According to HSE06 ΔSCF, an O atom (bonded to 2 Si at 1.61 to 1.75 Å with an angle of 127°; 2.6 Å from the defect's centre; 0.8 Å into the amorphous SiO2 from the interface at the Si face (0001) of 4H-SiC) at a C vacancy (charge -2; 1.3 Å into the 4H-SiC from the interface at the Si face (0001) of 4H-SiC) in a stack of SiO2 on the (0001) and (000-1) surfaces of 4H-SiC (remark: atoms' shifts narrowly missed their lab check; one small model of the interface) has a core-level O 1s binding-energy shift (relative to the mean line inside the amorphous SiO2 without the defect) of -2.88 eV.
According to r2SCAN ΔSCF, an O atom (neighbours Ga at 1.85 Å (which has 4 O), Zn at 1.94 Å (4 O), In at 2.14 Å (6 O)) in a-InGaZnO (In:Ga:Zn = 5:1:6) (quenched structure 7, no defects) (remark: not checked against measurements; a learned potential made the glass) has a core-level O 1s binding-energy shift (relative to its element's mean in the defect-free film) of 0.12 eV.
According to r2SCAN ΔSCF, a substitutional P impurity at the Si site paired with a vacant Si site in HfSiO4 [I41/amd] (charge -3, atom: O with 1 P at 1.54 Å and 2 Hf at 2.19 to 2.40 Å, 1.5 Å from the defect) (remark: such values missed their lab check) has a core-level O 1s binding-energy shift (relative to the perfect crystal) of 0.49 eV, an initial-state part of the O 1s shift (relative to the perfect crystal) of 0.33 eV and a final-state (screening) part of the O 1s shift (relative to the perfect crystal) of 0.16 eV.
At the r2SCAN ΔSCF on r2SCAN+rVV10 geometries level, an O atom (in OH; bonded to H, and to 3 Ta of the surface; one of 2 alike) of reacted H2O2 (split into 2 × OH (on Ta)) on bare Ta(110) (coverage 0.81 per nm²) (remark: not checked against measurements; other products may be lower) shows a core-level O 1s binding-energy shift (relative to O bonded to H and O in gaseous H2O2, after adding the adsorbate-free surface's work function) of -3.17 eV, an initial-state part of the O 1s shift (relative to O bonded to H and O in gaseous H2O2, after adding the adsorbate-free surface's work function) of 0.96 eV and a final-state (screening) part of the O 1s shift (relative to O bonded to H and O in gaseous H2O2, after adding the adsorbate-free surface's work function) of -4.13 eV.
At the HSE06 ΔSCF on r2SCAN geometries level, an O atom (neighbours Zn at 1.99 Å (which has 4 O), Zn at 2.09 Å (4 O), In at 2.10 Å (5 O), In at 2.25 Å (6 O); 1.68 Å from the defect) at an O vacancy (charge +2; the missing O was bonded to 2 In and 2 Zn; nearest metals Zn at 1.9 Å, In at 1.9 Å, Zn at 2.0 Å, In at 2.5 Å and Zn at 3.0 Å) in amorphous ternary oxide containing indium and zinc in a mole ratio of 1 to 2 (remark: not checked against measurements; a learned potential made the glass; without the cell's charged background, about 0.2 eV higher per unit of positive charge) shows a core-level O 1s binding-energy shift (relative to its element's mean in the defect-free film) of 0.54 eV.
At the PBEsol ΔSCF on HSE06 geometries level, an O atom (bonded to 3 Zr at 2.06 to 2.29 Å; 3.2 Å from the defect's centre; 5.8 Å into the amorphous ZrO2 from the other interface) at an O vacancy (charge +1; spin moment 1 μB; 5.7 Å into the amorphous ZrO2 from the interface) in a stack of amorphous ZrO2 on amorphous Al2O3 (remark: atoms' shifts narrowly missed their lab check; one small model of the interface; the mean of any spin-split line) shows a core-level O 1s binding-energy shift (relative to the same atom without the defect) of 0.09 eV.
At the LAK ΔSCF on r2SCAN geometries level, an O atom (neighbours In at 2.04 Å (which has 5 O), In at 2.10 Å (6 O), In at 2.11 Å (6 O)) in amorphous ternary oxide containing indium and gallium in a mole ratio of 1 to 1 (quenched structure 5, no defects) (remark: not checked against measurements; a learned potential made the glass) shows a core-level O 1s binding-energy shift (relative to its element's mean in the defect-free film) of -1.26 eV.
According to HSE06 ΔSCF on r2SCAN geometries, a substitutional F impurity at the O site paired with a substitutional P impurity at the Si site in zircon (ZrSiO4) (charge 0, atom: O with 1 P at 1.57 Å and 2 Zr at 2.24 to 2.27 Å, 1.6 Å from the defect) (remark: such values missed their lab check) has a core-level O 1s binding-energy shift (relative to the perfect crystal) of 0.60 eV.